Calculated properties

## InP, Fe_In, charge -1, spin 2, about D2d symmetry, nucleus: P with 4 In at 2.56 to 2.57 Å, 6.42 Å from the atom with the most spin, mean of 4 alike
HSE06 results
remark: the isotropic part lacks core polarization
³¹P principal hyperfine coupling constant (smallest in magnitude): 3.69 MHz
³¹P principal hyperfine coupling constant (intermediate in magnitude): 3.76 MHz
³¹P HFC Azz (principal value of largest magnitude): 5.70 MHz